Within DFT (r2SCAN), strontium indium oxide [Ama2] (remark: without LO-TO splitting) is found to have a maximum zone-center phonon frequency (no LO-TO splitting) of 650 1/cm.
V5Mo [C2/m] was studied in DFT (PBEsol) (remark: without LO-TO splitting), where its maximum zone-center phonon frequency (no LO-TO splitting) equals 270 1/cm.